An O atom (bonded to 2 In and 2 Zn; 3.95 Å from the defect) at interstitial H (charge -1; as a hydroxyl; nearest metals Ga at 2.4 Å, In at 2.5 Å, In at 2.8 Å, In at 3.2 Å and Zn at 3.3 Å) in a-InGaZnO4 (cooling rate 3 K/ps) was studied in r2SCAN (remark: such values missed their lab check; a learned potential made the glass; it may ionize in a larger cell; metals trap two of the electrons, and in HSE06 such forms are almost never as stable as charge +1; includes a lasting rearrangement of the glass), where its ¹⁷O C_Q equals 1.23 MHz and its quadrupolar asymmetry equals 0.60.